With DFT-HSE06, we obtain for LaSc3N2O3 in Cm an enthalpy of mixing ΔH_mix from the C2/m end members La4N2O3 and Sc4N2O3 of 82.70 meV/atom.
With DFT-HSE06, we obtain for La2Sc2N2O3 in #8 an enthalpy of mixing ΔH_mix from the C2/m end members La4N2O3 and Sc4N2O3 of 118.2 meV/atom.